Compound; System; Functional; Remark; Result
amorphous InGaZnO₄ generated with a cooling rate of 270 K/ps; "O vacancy holding one H (charge 0; with one electron trapped on metals)"; HSE06 on r2SCAN geometries; "not checked against measurements; a learned potential made the glass; such forms are almost never the stable ones; some sites may ionize in a larger cell; some sites aren't minima in HSE06; some sites have a separate and much higher structure than the next lower charge's"; "site-averaged root-mean-square width of the overall ESR hyperfine envelope from In, Ga and H nuclei (21 sites) 459.9 mT; SD of the complete ESR hyperfine pattern from In, Ga and H (minimum of 21 sites) 73.3 mT; maximum standard deviation of the full EPR spectrum due to In, Ga and H hyperfine coupling among 21 sites 767.2 mT; 1σ spread over 21 sites in the rms width of the full EPR spectrum due to In, Ga and H hyperfine splittings 234.9 mT"
amorphous Ga-Zn mixed oxide with a molar Ga-to-Zn ratio of 1:1; "O vacancy holding one H (charge 0; with one electron trapped on metals)"; HSE06 on r2SCAN geometries; "not checked against measurements; a learned potential made the glass; such forms are almost never the stable ones; some sites may ionize in a larger cell; some sites aren't minima in HSE06"; "site-averaged root-mean-square width of the overall ESR hyperfine envelope from In, Ga and H nuclei (33 sites) 74.4 mT; SD of the complete ESR hyperfine pattern from In, Ga and H (minimum of 33 sites) 1.8 mT; maximum standard deviation of the full EPR spectrum due to In, Ga and H hyperfine coupling among 33 sites 175.3 mT; 1σ spread over 33 sites in the rms width of the full EPR spectrum due to In, Ga and H hyperfine splittings 51.7 mT"
In-Ga-Zn oxide (amorphous, 4:1:1 metal atomic ratio); "O vacancy with one H 2.9 Å away (charge 0; as H on metal; the missing O was bonded to 3 In and 1 Zn; the metals nearest to the vacant site are In at 2.1 Å, In at 2.2 Å, Zn at 2.3 Å, In at 2.3 Å and In at 3.6 Å)"; r2SCAN; "not checked against measurements; a learned potential made the glass; it may ionize in a larger cell; this form is never the stable one in HSE06"; "square root of the second central moment of the full EPR spectrum due to In, Ga and H hyperfine interactions 291.6 mT; standard deviation of the full EPR spectrum due to In, Ga and H hyperfine splittings excluding the largest-contributing nucleus 58.1 mT; normalized participation ratio of the spin density (~170-atom cell) 0.084"
amorphous In-Ga mixed oxide with a molar In-to-Ga ratio of 1:1; "O vacancy holding one H (charge 0; as H on metal; the missing O was bonded to 1 In and 2 Ga; nearest metals Ga at 2.0 Å, Ga at 2.3 Å, In at 2.4 Å, In at 2.7 Å and In at 3.5 Å)"; HSE06 on r2SCAN geometries; "not checked against measurements; a learned potential made the glass; this form is never the stable one in HSE06"; "square root of the second central moment of the full EPR spectrum due to In, Ga and H hyperfine interactions 302.9 mT; standard deviation of the full EPR spectrum due to In, Ga and H hyperfine splittings excluding the largest-contributing nucleus 27.5 mT; normalized participation ratio of the spin density (~180-atom cell) 0.039"
In-Ga-Zn oxide (amorphous, 1:2:1 metal atomic ratio); "O vacancy (charge +1; the missing O was bonded to 3 Ga; nearest metals Ga at 1.8 Å, Ga at 1.9 Å, Ga at 2.2 Å, Zn at 2.8 Å and Ga at 3.5 Å)"; HSE06 on r2SCAN geometries; "not checked against measurements; a learned potential made the glass; this form is never the stable one in HSE06"; "square root of the second central moment of the full EPR spectrum due to In, Ga and H hyperfine interactions 106.8 mT; standard deviation of the full EPR spectrum due to In, Ga and H hyperfine splittings excluding the largest-contributing nucleus 9.2 mT; normalized participation ratio of the spin density (~170-atom cell) 0.028"
amorphous Ga-Zn mixed oxide with a molar Ga-to-Zn ratio of 1:2; "O vacancy holding one H (charge 0; as H on metal; the missing O was bonded to 2 Ga and 1 Zn; nearest metals Zn at 1.6 Å, Ga at 2.0 Å, Ga at 2.6 Å, Ga at 3.2 Å and Zn at 3.2 Å)"; r2SCAN; "not checked against measurements; a learned potential made the glass; it may ionize in a larger cell; this form is never the stable one in HSE06"; "square root of the second central moment of the full EPR spectrum due to In, Ga and H hyperfine interactions 69.8 mT; standard deviation of the full EPR spectrum due to In, Ga and H hyperfine splittings excluding the largest-contributing nucleus 5.5 mT; normalized participation ratio of the spin density (~160-atom cell) 0.054"
amorphous In-Ga mixed oxide with a molar In-to-Ga ratio of 1:2; "O vacancy holding one H (charge 0; as H on metal; the missing O was bonded to 1 In and 3 Ga; nearest metals Ga at 1.4 Å, Ga at 2.2 Å, In at 2.3 Å, Ga at 2.7 Å and Ga at 3.3 Å)"; LAK on r2SCAN geometries; "not checked against measurements; a learned potential made the glass; it may ionize in a larger cell; this form is never the stable one in HSE06"; "square root of the second central moment of the full EPR spectrum due to In, Ga and H hyperfine interactions 579.3 mT; standard deviation of the full EPR spectrum due to In, Ga and H hyperfine splittings excluding the largest-contributing nucleus 38.4 mT; normalized participation ratio of the spin density (~180-atom cell) 0.034"